HSE06-D3(BJ)//r2SCAN+rVV10 predicts that the etch step (*O)SiF3 + COF2(g) → *OCOF + SiF4(g) (COF2 breaking the last Si-O back bond; once the site has reacted with 1 HF) on α-quartz SiO2(0001) surface with 9.7 geminal OH groups per nm² (periodic slab with a lateral area of 1.44 nm²) (remark: not checked against measurements) has a pre-reaction adsorption energy (negative = favorable) of -0.21 eV, an E(separated products) − E(separated reactants) of -0.29 eV and an energy of the adsorbed products relative to the separated reactants of -0.01 eV.

DFT (r2SCAN) predicts that an H atom (of a hydroxyl; nearest O at 1.013 and 1.51 Å; its O has Ga at 1.89 Å (which has 5 O), In at 2.09 Å (5 O)) at an O vacancy holding two H (charge +2; as one H on metal and a hydroxyl; the missing O was bonded to 2 In and 1 Zn; nearest metals In at 2.0 Å, In at 2.3 Å, Zn at 2.7 Å, Ga at 3.4 Å and Ga at 3.6 Å) in a-InGaZnO4 (remark: such values missed their lab check, which had only other elements; a learned potential made the glass; the structure isn't a minimum in HSE06) has an electric quadrupole coupling constant C_Q of the ²H nucleus of 0.160 MHz and an electric-field-gradient (EFG) asymmetry η of 0.07.